Computed values

Σ19 (331)[1-10] symmetric tilt grain boundary in fcc Ir, loaded normal to the GB at 0 K, lateral dimensions fixed, 28-site bicrystal, minimum width 2.7 Å, GB spacing 13 Å, 450 eV cutoff, strain relative to the clean bicrystal length, tension positive
functional: PBEsol
remark: not fully relaxed
axial stress at an applied strain of 16.5%: 24.3 GPa
axial stress at an applied strain of 18%: 25.2 GPa

Σ11 (113)[1-10] symmetric tilt grain boundary in fcc Cu, loaded normal to the GB at 0 K, lateral dimensions fixed, 22-site bicrystal, minimum width 2.5 Å, GB spacing 12 Å, 450 eV cutoff, strain relative to the clean bicrystal length, tension positive
functional: PBEsol
remark: not fully relaxed
axial stress at an applied strain of 27%: 15.6 GPa
axial stress at an applied strain of 30%: 16.4 GPa